{"formula": "bare Cu(111) vs. methylated amorphous SiO2 standing in for SiOCH, σ(Si-CH3) = 2.8 nm⁻², σ(OH) = 1.4 nm⁻²", "case": "initial uptake of bis(cyclopentadienyl)ruthenium after the inhibitor butanethiol (100 Pa; a layer with a one-molecule gap in each cell wherever it stays), precursor pressure of 10 Pa", "xc": "transition-state theory on r2SCAN+rVV10 (no better than guessing on published processes)", "remark": "this method missed its lab check on sticking probabilities; first steps on ideal surfaces, not a film's selectivity; one patch of a glass that a learned potential made; the slab may have a lower form; this approach missed its lab check on selectivity; uptake on Cu(111) is rough; uptake on SiOCH may be too low", "lg of the substrate-to-substrate uptake rate ratio, Cu(111) divided by SiOCH, T = 150 °C": -0.1, "lg of the substrate-to-substrate uptake rate ratio, Cu(111) divided by SiOCH, T = 250 °C": -0.8}